ωB97M-V//ωB97X-D3(BJ) predicts that the process SiClBrI2(g) + e⁻ → SiClI2(g) + Br⁺(g) + 2e⁻ (remark: not checked against measurements) has a thermochemical threshold energy at 0 K of 15.38 eV.
scalar-relativistic Hartree-Fock gives an isolated neutral Cl–Sb atom pair (state: lowest found, energy reference: free atoms) (remark: not checked against measurements) an interaction energy (0.25 Å apart) of 9090.1 eV, an interaction energy (0.3 Å apart) of 6078.4 eV, an interaction energy (0.35 Å apart) of 4137.8 eV, an interaction energy (0.4 Å apart) of 2907.2 eV, an interaction energy (0.45 Å apart) of 2112.5 eV and an interaction energy (0.5 Å apart) of 1580.8 eV.
transition-state theory on rev-vdW-DF2//r²SCAN+rVV10 gives the reaction MoOCl4 → MoOCl3* + Cl* at a full inhibitor layer of butylphosphonic acid (bound by BuPO3H2 → PC4H10O3* + ½ H2; 5.9 per nm²), less one molecule per cell, on bare Mo(110) surface (1.54 nm² periodic slab, gas held at 10 Pa) (remark: not checked against measurements; each molecule is taken to wait as the bound ion; from a constrained structure, not a true saddle; the adsorbed precursor is ionized, so this holds only at about one per cell; the inhibitors move aside, over an unknown barrier; the reference layer relaxed to a lower form; the top may be a constrained point on the way into the layer; with estimated vibrations) a Arrhenius activation energy of the reaction from the adsorbed state (400 °C) of 1.88 eV, a log10 of the rate constant of the reaction from the adsorbed state in s⁻¹ (400 °C) of -1.9 and a log10 of the forward rate per site in s⁻¹, ignoring the reverse reaction (400 °C) of -1.9.
DFT (r2SCAN) predicts that a Zn atom (with a share of the trapped electrons; neighbours O at 1.94, 2.03 and 2.13 Å; nearest metal Zn at 2.48 Å; 6.02 Å from the defect) at interstitial H (charge -1; as a hydroxyl; nearest metals Zn at 2.3 Å, In at 2.4 Å, Zn at 2.4 Å, Zn at 2.5 Å and Zn at 2.8 Å) in glassy InGaZnO4 (remark: such values missed their lab check; a learned potential made the glass; it may ionize in a larger cell; metals trap two of the electrons, and in HSE06 such forms are almost never as stable as charge +1; includes a lasting rearrangement of the glass) has a quadrupole coupling C_Q of ⁶⁷Zn of -20.8 MHz and a field-gradient asymmetry η of 0.72.